{"formula": "palladium platinum telluride (Pd₃PtTe₄)", "case": "(10-10) film, ca. 7 Å thick, outermost tellurium exchanged for selenium", "xc": "PBEsol", "work function φ [eV]": 5.23}
{"formula": "bismuth vanadium selenide (BiVSe₄)", "sg": "P2/m, monoclinic", "case": "sheet, 1-layer-thick film", "xc": "PBE+D3(BJ)", "work function φ [eV]": 5.41}
{"formula": "Zn-Al compound Zn₂Al₃", "sg": "Immm, orthorhombic", "case": "(010) surface plane, t_film = 14.2 Å", "xc": "PBE+D3", "work function φ [eV]": 3.82}
{"formula": "Na-Bi compound NaBi", "case": "(110) film, thickness ≈ 12 Å, indexed as {100} in the underlying cubic cell, Li substituted for the outermost Na", "xc": "PBEsol", "work function φ [eV]": 4.10}
{"formula": "Cu2HfP2", "sg": "P-3m1", "case": "(0001) surface, 6.1 Å film", "xc": "PBEsol", "remark": "doubtful", "work function φ [eV]": 4.26}
{"formula": "WC-type niobium(III) nitride (112̄0)", "sg": "P6̄m2, hexagonal", "case": "t_film = 8.9 Å", "xc": "revPBE", "work function φ [eV]": 3.52, "experiment": "NbN (phase not stated): work function = 3.92 eV"}
{"formula": "lanthanum cobalt boride (LaCo₂B₂)", "sg": "I4/mmm, tetragonal", "case": "(100) surface plane, t_film = 5.3 Å", "xc": "PBEsol", "work function φ [eV]": 3.80}
{"formula": "TaW", "sg": "Cmme", "case": "(010) surface, 4.6 Å film", "xc": "PBEsol", "work function φ [eV]": 4.74}
{"formula": "TaNbC2", "sg": "R-3m", "case": "(10-10) surface, 5.5 Å film", "xc": "revPBE", "work function φ [eV]": 4.01}
{"formula": "GeSiCSn", "sg": "P3m1", "case": "(11-20) surface, 5.6 Å film", "xc": "PBE", "work function φ [eV]": 4.89}
{"formula": "Au-Al compound AuAl", "case": "(100) film, ca. 13 Å thick, outermost aluminum exchanged for tin", "xc": "r2SCAN", "work function φ [eV]": 4.45}
{"formula": "yttrium indium nitride (YInN₂)", "sg": "P4/mmm, tetragonal", "case": "(110) surface plane, t_film = 9.6 Å", "xc": "PBEsol", "work function φ [eV]": 3.81}
{"formula": "W (wolfram)", "case": "(110) surface plane, t_film = 8.9 Å", "xc": "PBE", "work function φ [eV]": 4.89, "experiment": "work function = 5.25 eV ((110) face, clean surface)"}
{"formula": "Al (aluminium)", "case": "(110) surface plane, t_film = 4.3 Å", "xc": "PBEsol", "work function φ [eV]": 4.28, "experiment": "work function = 4.06 eV (fcc, (110) face)"}
{"formula": "Li-Zn compound LiZn", "sg": "Pm3̄m, cubic", "case": "(110) surface plane, t_film = 4.3 Å", "xc": "PBEsol", "work function φ [eV]": 3.01}
{"formula": "CrCoCu", "sg": "Imm2", "case": "(100) surface, 6.2 Å film", "xc": "optB88-vdW", "remark": "doubtful", "work function φ [eV]": 4.34}
{"formula": "manganese gallium silicide (Mn₂GaSi)", "sg": "Pmn2₁, orthorhombic", "case": "(100) surface plane, t_film = 7.7 Å", "xc": "PBE", "work function φ [eV]": 4.51}
{"formula": "WGeSi (110)", "sg": "I4mm, tetragonal", "case": "t_film = 11.6 Å", "xc": "RPBE", "work function φ [eV]": 4.39}
{"formula": "scandium indium nitride (ScInN₂)", "sg": "P4/mmm, tetragonal", "case": "(110) surface plane, t_film = 6.8 Å", "xc": "PBEsol", "work function φ [eV]": 4.03}
{"formula": "iron nickel boride (FeNiB₂)", "sg": "P2₁/m, monoclinic", "case": "(010) surface plane, t_film = 9.1 Å", "xc": "r2SCAN", "work function φ [eV]": 5.26}
{"formula": "Mo-Ru compound MoRu", "sg": "P6̄m2, hexagonal", "case": "(112̄0) surface plane, t_film = 6.8 Å", "xc": "r2SCAN", "work function φ [eV]": 4.13}
{"formula": "InFe₃O₄Cl₄", "case": "sheet", "xc": "r2SCAN", "remark": "not the ground state; doubtful", "work function φ [eV]": 6.55}
{"formula": "MnAuZn2", "sg": "P4/mmm", "case": "(110) surface, 5.9 Å film", "xc": "LDA", "work function φ [eV]": 4.57}
{"formula": "B27 titanium monosilicide (100)", "case": "t_film = 12.8 Å", "xc": "PBEsol", "work function φ [eV]": 2.66}
{"formula": "Ru2Pt", "sg": "Immm", "case": "(010) surface, 3.8 Å film", "xc": "PBE", "work function φ [eV]": 5.17}
{"formula": "ZrSnS₂Te₂", "case": "sheet", "xc": "PBEsol", "remark": "doubtful", "work function φ [eV]": 5.38}
{"formula": "Zr2Ag", "sg": "I4/mmm", "case": "(001) surface, 17.9 Å film", "xc": "PBE", "work function φ [eV]": 3.78}
{"formula": "C14 HfAl₂ (101̄0)", "sg": "P6₃/mmc, hexagonal", "case": "t_film = 13.6 Å", "xc": "r2SCAN+D3(BJ)", "work function φ [eV]": 3.90}
{"formula": "Zr-Ga compound ZrGa₃", "sg": "I4/mmm, tetragonal", "case": "(100) surface plane, t_film = 7.8 Å", "xc": "PBEsol", "work function φ [eV]": 4.25}
{"formula": "Ta₂NbGe₄Si₂", "case": "(001) film, roughly 13 angstroms thick, using the ordered phase's crystallographic axes, outermost germanium atoms replaced by vanadium", "xc": "LDA", "remark": "doubtful", "work function φ [eV]": 5.19}
{"formula": "indium vanadium selenide (InVSe₄)", "sg": "P2/m, monoclinic", "case": "sheet, 1-layer-thick film", "xc": "PBE+D3(BJ)", "work function φ [eV]": 5.62}
{"formula": "zirconium nitride (Zr₂N)", "sg": "P4₂/mnm, tetragonal", "case": "(001) surface plane, t_film = 6.6 Å", "xc": "rev-vdW-DF2", "work function φ [eV]": 3.26}